DFT results

hybrid DFT (HSE06) gives an O vacancy near the interface of Al2O3 on Al0.25Ga0.75N(0001) (3.2 Å into the amorphous Al2O3 from interface 2, the N face, (000-1), of Al0.25Ga0.75N against Al2O3, at a site bonded to 3 Al) (remark: one site in one model; this method missed its lab check) an isotropic Al-27 hyperfine coupling of the atom with the most spin (charge state +1) of 770.3 MHz.

hybrid DFT (HSE06) gives V_O near the a-Al2O3/β-Ga2O3(-201) interface (4.4 Å into the amorphous Al2O3 from interface 2, at a site bonded to 3 Al) (remark: one site in one model; this method missed its lab check) an isotropic Al-27 hyperfine coupling of the atom with the most spin (charge state +1) of 374.5 MHz.

hybrid DFT (HSE06) predicts that O-vacancy defect near the interface of an amorphous Al2O3 film on amorphous InGa3Zn2O8 (3.2 Å into the amorphous Al2O3 from interface 1, at a site bonded to 4 Al) (remark: one site in one model; this method missed its lab check) has an isotropic Al-27 hyperfine coupling of the atom with the most spin (charge state +1) of 237.9 MHz.

hybrid DFT (HSE06) predicts that an O vacancy near the interface of amorphous Al2O3 on amorphous InGaZnO4 (1.4 Å into the amorphous Al2O3 from interface 2, at a site bonded to 3 Al) (remark: one site in one model; this method missed its lab check) has an isotropic Al-27 hyperfine coupling of the atom with the most spin (charge state +1) of 315.7 MHz.

hybrid DFT (HSE06) gives a near-interface V_O at the 4H-SiC(0001)/Al2O3 interface (1.8 Å into the amorphous Al2O3 from interface 2, the C face, (000-1), of 4H-SiC against Al2O3, at a site bonded to 3 Al) (remark: one site in one model; this method missed its lab check) an isotropic Al-27 hyperfine coupling of the atom with the most spin (charge state -1) of -14.9 MHz.

hybrid DFT (HSE06) predicts that an O vacancy near the interface of Al2O3 on GaN(0001) (3.2 Å into the amorphous Al2O3 from interface 2, the N face, (000-1), of GaN against Al2O3, at a site bonded to 3 Al) (remark: one site in one model; this method missed its lab check) has an isotropic Al-27 hyperfine coupling of the atom with the most spin (charge state +1) of 777.4 MHz.